Computed values

crystal, symmetry, case, theory, remark, result, experimental value
Co2AsTe2, -, "Sn substituting for As in a sheet, 1 in 7", mBEEF, doubtful, electron work function 5.1 eV, -
BaTiV2O8, C2/m, "P substituting for O (site 1 of 3), 1 in 32", r²SCAN+rVV10, -, net spin magnetisation per cell 1 Bohr magnetons; maximum local spin moment 0.184 Bohr magnetons, -
Hf3Te2, I4/mmm, "Cd(Hf) (10-fold site), 1 in every 15 substituted", MACE-MPA-0 (machine-learned potential), doubtful: it includes the strain energy of another functional's geometry, substitution energy 1.0 eV, -
Au3Al2, R-3m, -, GGA-PBEsol, -, DOS near E_F (about ±0.4 eV) 0.324 states/eV per atom, -
AlBP2, Pmn21, -, GGA-PBEsol, -, mean atomic volume 16 Å^3/atom, -
Mo3InS3, P63/m, -, r²SCAN, -, unit cell dimension a 8.716 angstrom; c-axis lattice parameter 4.433 angstrom; ρ 5.681 g/cm³; mean nearest-neighbour (NN) spacing 2.600 angstrom; shortest interatomic distance 2.478 angstrom, -
Sc4AsBi3, Cmmm, -, r²SCAN, -, DOS near E_F (about ±0.4 eV) 0.198 states/eV per atom, -
Fe2PtNi, R-3m, "(10-10) surface, 5.3 Å film", HSE, -, net spin moment 1.9 μB per atom, -
LaPtInGa2, P4/nmm, "neutral Pt vacancy, 30-atom cell, from the pure elements", r²SCAN+SOC, doubtful: it includes the strain energy of another functional's geometry, energy of formation 2.0 eV, -
MgFeRhPt, F-43m, -, r²SCAN, -, net spin moment 1.1 μB per atom, -
CsAsH, C2/m, "V(As)^{×}, 54-atom supercell, elemental reference states", HSE, doubtful: it includes the strain energy of another functional's geometry, energy of formation 2.3 eV, -
zinc sulphide (ZnS), P3m1, "Si(S) (site 6 of 8), 1 in every 24 substituted", HSE, -, calculated widest band gap in the vicinity of the Fermi level 1.093 eV; calculated gap between the highest occupied and lowest unoccupied levels 0.785 eV; net spin magnetisation per cell 2 Bohr magnetons; maximum local spin moment 0.398 Bohr magnetons, undoped ZnS (phase not stated): band gap = 3.54 eV (bulk)
Sc5InN6, Pmmm, "V(N)^{×} (site 2 of 4), 24-atom host supercell", r²SCAN, -, mean radial displacement of the defect's first coordination shell (positive outward) 0.032 angstrom; max. displacement of host atoms 0.095 angstrom, -
Hf6FeGe2, P31m, "Fe(Ge)^{×}, 27-atom host supercell", r²SCAN, -, mean radial displacement of the defect's first coordination shell (positive outward) -0.034 angstrom; max. displacement of host atoms 0.141 angstrom, -
VRuCoNi, Pmmm, "Vac(V)^{×}, 32-atom host supercell", r²SCAN, doubtful, DOS near E_F (about ±0.4 eV) 0.769 states/eV per atom; spin polarization near the Fermi level -34.42 %; net spin magnetisation per cell 15.36 Bohr magnetons; maximum local spin moment 1.800 Bohr magnetons, -
AgAl3As2Te2, P-4m2, "Zn(Ag), 1 in every 4 substituted", r²SCAN+D4, doubtful: it includes the strain energy of another functional's geometry, substitution energy 0.7 eV, -